Relaxed structures from a DFT study of Ge on Si's site at the Si core of the Frank partial of vacancy type in SiC (P63mc)

They can include metastable forms and reference structures, such as a clean host or a free molecule. Learned potentials proposed many of the starting structures, and made any amorphous part.

The defect in the dipole's cell (C360GeSi359, charge +1, net moment 1 μB), relaxed in r2SCAN:
720
Lattice="15.9459 -19.0004 0.0069 16.0182 19.0004 0.1043 0 0 12.3107" pbc="T T T"
Si 19.472 -8.435 0.049
C 21.251 -8.999 0.052
C 14.196 -6.486 0.051
C 19.479 -6.549 0.072
Si 15.983 -5.93 0.069
Si 21.234 -5.869 0.075
C 16.03 -4.059 0.107
C 21.25 -4.005 0.094
C 10.709 -3.706 0.072
Si 17.796 -3.438 0.112
Si 12.551 -3.339 0.106
Si 21.353 -0.913 0.148
C 8.99 2.87 0.118
Si 21.25 3.992 0.148
C 10.689 5.606 0.116
Si 7.115 5.749 0.065
C 16.011 5.93 0.124
C 21.276 5.853 0.106
Si 12.461 6.378 0.12
Si 17.772 6.572 0.116
C 7.126 7.652 0.064
C 12.469 8.253 0.097
C 17.768 8.464 0.091
Si 10.66 8.682 0.087
Si 15.992 9.079 0.091
C 10.663 10.561 0.065
C 17.873 -1.565 0.152
C 12.69 -1.511 0.19
Si 10.986 -0.871 0.249
Si 16.135 -0.935 0.163
C 16.127 0.93 0.195
Si 14.395 1.552 0.209
Si 19.544 1.552 0.225
C 14.295 3.41 0.164
C 19.494 3.423 0.158
Si 10.74 3.754 0.154
Si 16.036 4.058 0.154
C 11.045 0.916 0.295
C 21.28 0.917 0.308
Si 9.237 1.046 0.398
Si 6.328 0.248 1.221
C 4.488 -0.355 1.348
C 25.293 0.539 1.336
C 7.997 -3.322 1.4
C 2.626 -2.9 1.442
Si 4.452 -2.309 1.416
Si 0.783 0.327 1.424
C 16.78 -16.751 1.468
C 18.616 -14.199 1.519
C 13.236 -14.029 1.499
Si 15.032 -13.482 1.512
Si 20.402 -13.516 1.546
C 15.043 -11.566 1.542
C 9.731 -11.093 1.517
Si 13.286 -10.819 1.536
C 7.944 -8.384 1.5
Si 11.514 -8.146 1.538
C 6.163 -5.674 1.475
Si 7.969 -5.231 1.459
Ge 24.273 -1.112 1.546
C 30.891 -0.304 1.536
Si 27.202 0.555 1.475
C 6.346 2.287 1.475
Si 2.658 2.882 1.468
C 20.4 -11.589 1.573
Si 18.606 -10.995 1.561
C 18.597 -9.097 1.581
C 13.266 -8.926 1.555
C 23.923 -8.75 1.6
Si 16.829 -8.456 1.577
Si 22.117 -8.308 1.596
C 16.844 -6.567 1.605
C 22.115 -6.441 1.611
C 11.52 -6.262 1.557
Si 18.61 -5.938 1.615
Si 13.341 -5.832 1.593
Si 23.862 -5.715 1.601
C 18.646 -4.064 1.644
C 13.398 -3.981 1.641
C 23.839 -3.894 1.598
Si 20.398 -3.406 1.643
Si 9.813 -3.02 1.614
Si 25.511 -3.024 1.592
C 29.108 -2.933 1.565
C 27.375 2.54 1.561
Si 29.191 3.037 1.574
Si 8.034 3.315 1.63
Si 23.878 3.808 1.577
C 8.028 5.218 1.617
C 23.933 5.654 1.588
Si 25.754 6.009 1.6
Si 9.778 6.1 1.646
Si 20.415 6.51 1.643
C 9.797 7.98 1.628
Si 7.981 8.374 1.605
C 15.123 8.423 1.634
C 20.417 8.393 1.621
Si 23.993 8.725 1.607
Si 13.33 8.942 1.631
Si 18.655 9.078 1.625
C 13.319 10.841 1.607
C 18.64 10.977 1.606
Si 11.51 11.296 1.601
Si 22.2 11.414 1.601
Si 16.857 11.634 1.603
C 11.495 13.211 1.589
C 16.84 13.557 1.582
Si 13.216 14.087 1.58
Si 18.636 14.173 1.575
Si 14.969 16.756 1.553
Si 15.185 -3.419 1.652
C 15.277 -1.554 1.7
C 20.491 -1.545 1.685
Si 13.555 -0.915 1.727
Si 18.733 -0.937 1.695
Si 16.962 1.563 1.733
C 11.681 3.321 1.705
C 16.897 3.439 1.697
C 22.094 3.362 1.691
Si 13.415 3.992 1.697
Si 18.644 4.057 1.692
C 13.372 5.841 1.663
C 18.641 5.933 1.658
Si 15.128 6.538 1.659
C 9.935 -1.182 1.819
C 13.57 0.926 1.758
C 18.697 0.928 1.753
Si 11.836 1.51 1.809
Si 22.174 1.516 1.886
C 8.763 -0.103 2.064
C 7.301 -0.57 2.576
Si 24.485 1.298 2.83
Si 7.176 -2.524 2.894
Si 3.555 0.31 2.919
C 14.041 -16.687 3.003
Si 15.87 -16.094 3.013
C 15.913 -14.17 3.046
Si 12.383 -13.291 3.043
Si 8.847 -7.85 3.039
C 8.833 -5.949 3.016
Si 5.31 -4.951 3.006
C 5.343 -3.002 2.965
C 1.715 -0.323 2.954
C 28.06 -0.263 3.037
C 3.583 2.239 2.998
Si 5.396 2.914 3.024
Si 17.71 -13.553 3.061
C 17.716 -11.636 3.093
C 12.384 -11.378 3.07
Si 15.941 -10.967 3.087
Si 21.263 -10.885 3.121
Si 10.637 -10.566 3.06
C 15.935 -9.072 3.109
C 21.251 -8.999 3.13
C 10.6 -8.674 3.071
Si 14.178 -8.365 3.101
Si 19.472 -8.436 3.127
Si 24.797 -8.043 3.141
C 14.196 -6.486 3.129
C 24.799 -6.174 3.139
Si 15.983 -5.93 3.147
Si 10.662 -5.575 3.096
Si 26.522 -5.277 3.138
C 10.709 -3.706 3.149
Si 22.985 -3.325 3.147
C 26.496 -3.347 3.133
Si 28.158 -2.332 3.099
Si 29.958 0.36 3.072
C 24.7 3.111 3.099
Si 26.546 3.336 3.111
C 5.381 4.871 3.078
C 26.603 5.256 3.135
Si 7.115 5.749 3.143
Si 23.074 6.333 3.139
C 7.126 7.652 3.142
C 23.076 8.208 3.145
C 10.663 10.561 3.143
C 21.302 10.848 3.143
C 15.973 10.982 3.146
Si 14.174 11.552 3.142
Si 19.536 11.586 3.141
C 14.146 13.494 3.122
C 19.526 13.508 3.118
Si 15.926 14.188 3.117
C 15.901 16.119 3.095
Si 17.723 16.751 3.083
C 19.479 -6.549 3.151
Si 21.233 -5.869 3.154
C 16.03 -4.059 3.184
C 21.249 -4.006 3.175
Si 17.796 -3.438 3.19
Si 12.551 -3.339 3.184
C 17.873 -1.565 3.23
C 23.126 -1.441 3.16
Si 16.135 -0.935 3.241
Si 21.349 -0.914 3.236
C 8.99 2.87 3.195
C 14.295 3.41 3.241
C 19.493 3.423 3.235
Si 10.74 3.754 3.232
Si 21.25 3.992 3.225
Si 16.036 4.058 3.232
C 10.689 5.606 3.194
C 16.011 5.93 3.202
C 21.276 5.853 3.184
Si 12.461 6.378 3.197
Si 17.772 6.572 3.194
C 12.469 8.253 3.175
C 17.768 8.464 3.169
Si 10.66 8.682 3.164
Si 21.32 8.957 3.155
Si 15.992 9.079 3.169
C 12.69 -1.511 3.268
Si 10.987 -0.871 3.326
C 16.127 0.93 3.273
Si 14.395 1.552 3.287
Si 19.541 1.552 3.302
C 11.045 0.916 3.372
C 21.277 0.917 3.384
Si 9.237 1.046 3.476
Si 6.328 0.248 4.299
C 4.488 -0.355 4.426
C 25.254 0.461 4.418
C 16.78 -16.751 4.546
Si 7.969 -5.231 4.536
C 7.997 -3.322 4.478
C 2.626 -2.9 4.52
Si 4.452 -2.309 4.494
Si 0.783 0.326 4.502
Si 2.657 2.882 4.546
C 18.616 -14.199 4.597
C 13.232 -14.034 4.577
Si 15.029 -13.485 4.59
Si 20.402 -13.516 4.624
C 15.041 -11.567 4.62
C 9.73 -11.094 4.595
Si 18.606 -10.995 4.639
Si 13.285 -10.819 4.614
C 13.265 -8.927 4.633
C 7.944 -8.384 4.577
Si 11.514 -8.146 4.616
C 11.52 -6.262 4.635
C 6.163 -5.674 4.553
C 29.108 -2.932 4.643
Si 24.222 -1.104 4.63
C 30.891 -0.304 4.614
Si 27.182 0.534 4.553
C 6.346 2.287 4.553
C 27.364 2.525 4.639
Si 14.969 16.756 4.631
C 20.4 -11.589 4.651
C 18.597 -9.097 4.659
C 23.924 -8.75 4.678
Si 16.829 -8.456 4.655
Si 22.117 -8.308 4.674
C 16.843 -6.567 4.683
C 22.117 -6.441 4.689
Si 18.61 -5.938 4.693
Si 13.341 -5.832 4.67
Si 23.866 -5.717 4.681
C 18.645 -4.065 4.722
C 13.398 -3.981 4.718
C 23.845 -3.899 4.68
Si 15.184 -3.419 4.729
Si 20.395 -3.406 4.722
Si 9.813 -3.02 4.692
Si 25.494 -2.979 4.672
Si 29.185 3.03 4.651
Si 8.034 3.314 4.707
Si 23.878 3.808 4.656
C 8.028 5.217 4.695
C 23.932 5.653 4.667
C 13.372 5.841 4.741
C 18.641 5.933 4.736
Si 25.753 6.008 4.678
Si 9.778 6.1 4.724
Si 15.128 6.538 4.736
Si 20.415 6.51 4.721
C 9.797 7.98 4.706
Si 7.981 8.374 4.683
C 15.124 8.423 4.712
C 20.417 8.393 4.699
Si 23.993 8.725 4.685
Si 13.33 8.942 4.709
Si 18.655 9.078 4.703
C 13.319 10.84 4.685
C 18.64 10.977 4.683
Si 11.511 11.296 4.68
Si 22.2 11.414 4.679
Si 16.857 11.634 4.681
C 11.497 13.209 4.669
C 16.84 13.557 4.66
Si 13.216 14.088 4.658
Si 18.636 14.173 4.653
C 15.277 -1.554 4.778
C 20.483 -1.545 4.767
Si 13.554 -0.915 4.805
Si 18.729 -0.937 4.775
C 13.57 0.926 4.835
C 18.697 0.928 4.831
Si 16.962 1.563 4.811
C 11.681 3.321 4.783
C 16.896 3.439 4.775
C 22.093 3.362 4.769
Si 13.415 3.992 4.775
Si 18.643 4.057 4.77
C 9.935 -1.182 4.896
Si 11.836 1.51 4.886
Si 22.167 1.516 4.962
C 8.763 -0.103 5.142
C 7.301 -0.57 5.654
Si 24.477 1.277 5.907
C 5.343 -3.002 6.043
Si 7.176 -2.524 5.972
C 1.715 -0.323 6.032
Si 3.555 0.31 5.997
C 14.038 -16.69 6.081
Si 15.869 -16.095 6.09
C 15.912 -14.171 6.124
Si 17.709 -13.554 6.139
Si 12.38 -13.295 6.121
C 12.383 -11.381 6.148
Si 10.637 -10.567 6.137
C 10.6 -8.674 6.148
Si 8.847 -7.851 6.116
C 8.833 -5.949 6.094
Si 5.31 -4.951 6.084
C 28.057 -0.268 6.115
Si 29.956 0.358 6.149
C 3.583 2.239 6.076
Si 5.396 2.914 6.101
C 17.716 -11.636 6.171
Si 15.941 -10.968 6.165
Si 21.263 -10.885 6.199
C 15.935 -9.073 6.187
C 21.251 -8.999 6.207
Si 14.178 -8.365 6.179
Si 19.472 -8.435 6.204
Si 24.798 -8.044 6.219
C 14.196 -6.486 6.207
C 19.48 -6.548 6.228
C 24.8 -6.175 6.217
Si 15.983 -5.93 6.225
Si 21.235 -5.867 6.231
Si 10.661 -5.575 6.174
Si 26.52 -5.271 6.213
C 10.709 -3.706 6.227
Si 22.991 -3.319 6.216
C 26.493 -3.341 6.206
Si 28.155 -2.333 6.177
C 23.153 -1.423 6.197
C 24.697 3.096 6.172
Si 26.542 3.328 6.188
C 5.381 4.871 6.155
C 26.6 5.251 6.212
Si 7.115 5.749 6.221
Si 23.074 6.333 6.217
C 7.126 7.652 6.219
C 23.076 8.208 6.223
C 17.768 8.464 6.246
Si 10.66 8.681 6.242
Si 21.32 8.957 6.233
Si 15.992 9.079 6.246
C 10.663 10.56 6.221
C 21.302 10.848 6.22
C 15.974 10.982 6.224
Si 14.174 11.553 6.22
Si 19.536 11.586 6.218
C 14.146 13.494 6.2
C 19.526 13.508 6.196
Si 15.926 14.188 6.195
C 15.901 16.119 6.172
Si 17.723 16.751 6.161
C 16.03 -4.059 6.262
C 21.252 -4.001 6.252
Si 17.795 -3.438 6.268
Si 12.551 -3.339 6.261
C 17.87 -1.565 6.309
C 12.69 -1.511 6.345
Si 16.134 -0.935 6.319
Si 21.358 -0.915 6.309
C 8.99 2.87 6.273
C 14.295 3.41 6.319
C 19.493 3.422 6.313
Si 10.74 3.754 6.309
Si 21.25 3.992 6.303
Si 16.036 4.058 6.31
C 10.689 5.606 6.271
C 16.011 5.93 6.279
C 21.275 5.853 6.262
Si 12.461 6.378 6.275
Si 17.772 6.572 6.271
C 12.469 8.253 6.252
Si 10.986 -0.871 6.404
C 16.127 0.93 6.351
Si 14.394 1.552 6.364
Si 19.541 1.551 6.38
C 11.045 0.916 6.45
C 21.277 0.916 6.462
Si 9.237 1.046 6.553
Si 6.328 0.248 7.377
C 4.488 -0.355 7.504
C 25.256 0.461 7.498
C 16.78 -16.751 7.623
C 6.163 -5.674 7.63
Si 7.969 -5.231 7.614
C 7.997 -3.322 7.556
C 2.626 -2.9 7.598
Si 4.452 -2.309 7.572
Si 0.782 0.326 7.58
Si 27.182 0.533 7.632
C 6.346 2.287 7.63
Si 2.657 2.881 7.623
C 18.615 -14.199 7.674
C 13.231 -14.035 7.655
Si 15.029 -13.486 7.667
Si 20.402 -13.516 7.701
C 15.041 -11.568 7.697
C 20.4 -11.59 7.729
C 9.73 -11.095 7.673
Si 18.605 -10.995 7.717
Si 13.285 -10.82 7.691
C 18.597 -9.097 7.736
C 13.265 -8.928 7.71
Si 16.829 -8.456 7.733
C 7.944 -8.384 7.655
Si 11.514 -8.146 7.694
C 11.52 -6.263 7.713
Si 13.34 -5.832 7.748
Si 25.497 -2.978 7.748
C 29.108 -2.933 7.721
Si 24.227 -1.105 7.695
C 30.89 -0.305 7.691
C 27.364 2.523 7.716
Si 29.184 3.029 7.729
Si 23.877 3.803 7.732
C 23.932 5.65 7.743
C 11.496 13.212 7.744
C 16.84 13.557 7.737
Si 13.215 14.088 7.735
Si 18.636 14.173 7.73
Si 14.968 16.756 7.708
C 23.924 -8.751 7.756
Si 22.117 -8.307 7.751
C 16.844 -6.567 7.76
C 22.117 -6.44 7.766
Si 18.61 -5.937 7.77
Si 23.866 -5.714 7.756
C 18.646 -4.064 7.799
C 13.397 -3.982 7.796
C 23.845 -3.895 7.754
Si 15.184 -3.419 7.807
Si 20.396 -3.405 7.799
Si 9.813 -3.02 7.769
C 20.489 -1.544 7.841
Si 8.034 3.314 7.785
C 22.092 3.361 7.846
Si 18.644 4.056 7.847
C 8.028 5.217 7.773
C 13.373 5.841 7.819
C 18.641 5.932 7.814
Si 25.753 6.006 7.756
Si 9.778 6.1 7.802
Si 15.128 6.538 7.814
Si 20.415 6.51 7.799
C 9.797 7.98 7.784
Si 7.981 8.374 7.761
C 15.123 8.423 7.79
C 20.416 8.393 7.776
Si 23.993 8.725 7.763
Si 13.33 8.942 7.787
Si 18.655 9.078 7.78
C 13.319 10.841 7.763
C 18.64 10.977 7.761
Si 11.51 11.297 7.757
Si 22.2 11.414 7.756
Si 16.857 11.634 7.759
C 15.276 -1.554 7.856
Si 13.554 -0.915 7.883
Si 18.732 -0.937 7.851
C 13.569 0.926 7.913
C 18.697 0.928 7.909
Si 16.962 1.563 7.889
C 11.681 3.321 7.861
C 16.896 3.439 7.852
Si 13.415 3.992 7.853
C 9.935 -1.182 7.974
Si 11.836 1.51 7.964
Si 22.168 1.515 8.039
C 8.763 -0.103 8.219
C 7.301 -0.57 8.732
Si 7.176 -2.524 9.049
Si 24.477 1.278 8.984
C 5.343 -3.002 9.121
C 1.715 -0.323 9.109
Si 3.555 0.31 9.075
C 14.039 -16.69 9.158
Si 15.869 -16.095 9.168
C 15.912 -14.171 9.201
Si 17.709 -13.554 9.216
Si 12.38 -13.295 9.199
C 17.716 -11.636 9.248
C 12.383 -11.381 9.225
Si 15.941 -10.968 9.242
Si 10.636 -10.567 9.215
C 10.6 -8.674 9.226
Si 8.847 -7.851 9.194
C 8.833 -5.949 9.171
Si 5.31 -4.951 9.161
C 28.058 -0.268 9.193
Si 29.956 0.358 9.227
C 3.583 2.239 9.153
Si 5.396 2.914 9.179
C 24.697 3.096 9.248
C 5.381 4.871 9.233
C 15.901 16.119 9.25
Si 17.723 16.751 9.238
Si 21.263 -10.885 9.276
C 15.935 -9.073 9.264
C 21.251 -8.999 9.285
Si 14.178 -8.365 9.256
Si 19.472 -8.435 9.282
Si 24.798 -8.044 9.295
C 14.196 -6.486 9.284
C 19.48 -6.548 9.306
C 24.801 -6.175 9.293
Si 15.983 -5.93 9.302
Si 21.236 -5.867 9.308
Si 10.661 -5.575 9.251
Si 26.52 -5.27 9.289
C 16.03 -4.059 9.34
C 21.252 -4.001 9.328
C 10.709 -3.706 9.305
Si 17.795 -3.438 9.345
Si 12.551 -3.339 9.339
Si 22.991 -3.319 9.29
C 26.493 -3.341 9.283
Si 28.156 -2.333 9.254
C 23.154 -1.423 9.259
Si 26.542 3.328 9.266
C 26.6 5.251 9.29
C 10.689 5.606 9.349
Si 7.115 5.749 9.298
C 21.275 5.853 9.339
Si 23.073 6.333 9.293
Si 17.772 6.572 9.349
C 7.126 7.652 9.297
C 23.075 8.208 9.3
C 12.469 8.253 9.33
C 17.768 8.464 9.324
Si 10.66 8.681 9.32
Si 21.32 8.957 9.311
Si 15.992 9.079 9.324
C 10.663 10.56 9.298
C 21.302 10.848 9.298
C 15.974 10.982 9.302
Si 14.174 11.553 9.297
Si 19.536 11.586 9.296
C 14.146 13.494 9.277
C 19.526 13.508 9.274
Si 15.926 14.188 9.272
C 17.871 -1.565 9.384
C 12.69 -1.511 9.423
Si 16.134 -0.935 9.396
Si 21.358 -0.915 9.385
C 16.127 0.93 9.428
Si 14.395 1.552 9.442
C 8.99 2.87 9.351
C 14.295 3.41 9.397
C 19.493 3.422 9.391
Si 10.74 3.754 9.387
Si 21.25 3.992 9.381
Si 16.036 4.058 9.387
C 16.011 5.93 9.357
Si 12.461 6.378 9.353
Si 10.986 -0.871 9.482
C 11.045 0.916 9.528
C 21.278 0.916 9.54
Si 19.543 1.551 9.458
Si 9.237 1.046 9.631
Si 6.328 0.248 10.454
C 7.997 -3.322 10.633
Si 4.452 -2.309 10.649
C 4.488 -0.355 10.581
C 25.256 0.461 10.575
C 16.78 -16.751 10.7
C 13.232 -14.034 10.732
Si 15.029 -13.485 10.745
C 7.944 -8.384 10.733
C 6.163 -5.674 10.708
Si 7.969 -5.231 10.692
C 2.626 -2.9 10.675
Si 0.783 0.326 10.657
Si 27.184 0.534 10.709
C 6.346 2.287 10.708
Si 2.658 2.882 10.701
C 18.616 -14.199 10.751
Si 20.402 -13.516 10.779
C 15.041 -11.567 10.775
C 20.4 -11.589 10.806
C 9.73 -11.093 10.75
Si 18.606 -10.995 10.794
Si 13.285 -10.819 10.768
C 18.597 -9.097 10.814
C 13.265 -8.927 10.787
C 23.924 -8.75 10.833
Si 16.829 -8.456 10.81
Si 22.117 -8.308 10.828
Si 11.514 -8.146 10.771
C 16.843 -6.567 10.838
C 22.117 -6.441 10.843
C 11.52 -6.262 10.79
Si 18.61 -5.938 10.848
Si 13.341 -5.832 10.825
Si 23.866 -5.717 10.831
C 23.846 -3.899 10.827
Si 9.813 -3.02 10.847
Si 25.494 -2.979 10.823
C 29.108 -2.933 10.798
Si 24.222 -1.104 10.763
C 30.892 -0.304 10.768
C 27.364 2.524 10.795
Si 29.185 3.029 10.807
Si 23.877 3.809 10.807
C 23.932 5.654 10.819
Si 25.753 6.008 10.833
Si 7.981 8.374 10.838
Si 23.993 8.725 10.84
C 13.319 10.84 10.84
C 18.64 10.977 10.839
Si 11.511 11.296 10.833
Si 22.2 11.414 10.834
Si 16.857 11.634 10.836
C 11.497 13.209 10.819
C 16.84 13.557 10.815
Si 13.216 14.088 10.813
Si 18.636 14.173 10.808
Si 14.969 16.756 10.786
C 18.645 -4.065 10.877
C 13.398 -3.981 10.874
Si 15.184 -3.419 10.885
Si 20.395 -3.405 10.875
C 15.277 -1.554 10.933
C 20.484 -1.544 10.915
Si 18.73 -0.937 10.927
Si 8.034 3.315 10.863
C 11.681 3.321 10.938
C 16.897 3.439 10.93
C 22.093 3.362 10.924
Si 13.415 3.992 10.93
Si 18.644 4.056 10.925
C 8.028 5.217 10.85
C 13.373 5.841 10.896
C 18.641 5.932 10.892
Si 9.778 6.1 10.879
Si 15.128 6.538 10.892
Si 20.415 6.51 10.876
C 9.797 7.98 10.861
C 15.124 8.423 10.868
C 20.417 8.393 10.854
Si 13.33 8.942 10.864
Si 18.655 9.078 10.858
Si 13.554 -0.915 10.96
C 13.57 0.926 10.991
C 18.698 0.928 10.987
Si 11.836 1.51 11.042
Si 16.962 1.563 10.967
C 9.935 -1.182 11.052
Si 22.171 1.516 11.118
C 8.763 -0.103 11.297
C 7.301 -0.57 11.809
Si 7.176 -2.524 12.127
Si 24.489 1.295 12.056
C 14.041 -16.688 12.236
Si 15.87 -16.094 12.245
C 8.833 -5.949 12.249
Si 5.31 -4.951 12.239
C 5.343 -3.002 12.198
C 1.715 -0.323 12.187
Si 3.555 0.31 12.152
C 3.583 2.239 12.231
C 15.913 -14.17 12.279
Si 17.71 -13.553 12.294
Si 12.383 -13.291 12.276
C 17.716 -11.636 12.326
C 12.384 -11.378 12.303
Si 15.941 -10.967 12.319
Si 10.637 -10.566 12.292
C 15.935 -9.072 12.342
C 10.6 -8.674 12.303
Si 14.178 -8.365 12.334
Si 8.847 -7.85 12.272
Si 10.661 -5.575 12.329
Si 28.158 -2.332 12.332
C 23.13 -1.436 12.299
C 28.062 -0.265 12.271
Si 29.959 0.359 12.304
Si 5.396 2.914 12.257
C 24.7 3.111 12.322
Si 26.546 3.336 12.343
C 5.381 4.871 12.311
C 15.901 16.119 12.328
Si 17.723 16.751 12.316
Si 21.263 -10.885 12.354
Si 24.797 -8.043 12.373
C 24.799 -6.174 12.371
Si 26.522 -5.277 12.363
Si 22.987 -3.323 12.359
C 26.496 -3.347 12.356
C 26.603 5.256 12.367
Si 23.074 6.333 12.371
C 23.076 8.208 12.378
Si 21.32 8.957 12.388
C 21.302 10.848 12.376
C 15.973 10.982 12.379
Si 14.174 11.552 12.375
Si 19.536 11.586 12.374
C 14.146 13.494 12.355
C 19.526 13.508 12.351
Si 15.926 14.188 12.35
